Crystal & Symmetry & Case & Theory & Remark & Mean electron mass [electron masses] & lab value \\
\hline
Hf$_2$O$_8$SiSn & I$\bar{4}$m2, No. 119 & -3% biaxial strain parallel to (001) & DFT (LDA) & - & 0.60 & - \\
Pb2ZrSnO6 & Cm & +2.4% biaxial strain in the (001) plane & LAK & - & 0.37 & - \\
SeTeW & P$\bar{6}$m2, No. 187 & +0.75% biaxial strain parallel to (0001) & r2SCAN+D3(BJ) & - & 0.43 & - \\
Al4P3As & R3m & +6.75% shear strain between [1-100] and [0001] & BLYP & - & 0.36 & - \\
M'-lutetium tantalate & P2/c, No. 13 & - & LAK & - & 2.23 & - \\
Cl$_4$CuSb & C2/m, No. 12 & - & r2SCAN+D3(BJ)-ATM & doubtful & 0.73 & - \\
Sc3InN4 & Cmmm & - & GLLB-SC & - & 0.41 & - \\
NaOTl & P6$_3$mc, No. 186 & - & DFT (r2SCAN) & - & 0.29 & - \\
CsK3Cl4 & R-3m & -2.4% uniaxial strain along [11-20], other dimensions held & PBE+D3(BJ) & - & 0.44 & - \\
Al$_3$InP$_4$ & P$\bar{4}$3m, No. 215 & - & GLLB-SC & - & 0.37 & - \\
CuMnO$_2$ & P$\bar{1}$, No. 2 & at a pressure of 4.5 GPa & AM05 & - & 0.82 & - \\
AlCdInTe$_4$ & I$\bar{4}$, No. 82 & - & DFT-PBE & - & 0.15 & - \\
AsBGaP & R3m, No. 160 & - & rev-vdW-DF2 & - & 0.31 & - \\
Hf$_3$O$_8$Ti & Amm2, No. 38 & keeping the Hf$_3$ZrO$_8$ lattice & DFT (r2SCAN) & doubtful & 2.66 & - \\
Zn2SeTe & P3m1 & - & GLLB-SC & - & 0.12 & - \\
NbO$_6$Pb$_2$Sc & Amm2, No. 38 & -4.5% biaxial strain parallel to (100) & DFT (r2SCAN) & - & 1.22 & - \\
Ag$_3$Se$_2$TaTe$_2$ & Cmm2, No. 35 & - & DFT-PBEsol & doubtful & 0.97 & - \\
rutile TiO2 & P42/mnm & - & DFT-PBE & doubtful & 0.84 & TiO2 (anatase, I41/amd): electron mass = 1 m_e (smallest effective mass, slightly oxygen-deficient) \\
Ba$_2$O$_9$SrTi$_3$ & Cm, No. 8 & -1% biaxial strain parallel to (001) & DFT (r2SCAN) & - & 0.77 & - \\
O$_4$SiSn & F$\bar{4}$3m, No. 216 & - & DFT-PBE & - & 0.46 & - \\
Ga$_2$InN$_6$Sc$_3$ & C2/c, No. 15 & - & WC & doubtful & 0.59 & - \\
14H-silicon carbide & P3m1, No. 156 & +2% biaxial strain parallel to (0001) & DFT-PBE & doubtful: the result may have an error that comes from the set-up or the analysis & 0.45 & unstrained SiC (phase not stated): electron mass = 0.6 m_e (mean value) \\
GePt$_2$SiTi$_2$ & R3m, No. 160 & - & optB88-vdW & - & 0.54 & - \\
Al$_4$AsP$_2$Sb & Cm, No. 8 & - & mBJ & doubtful & 0.37 & - \\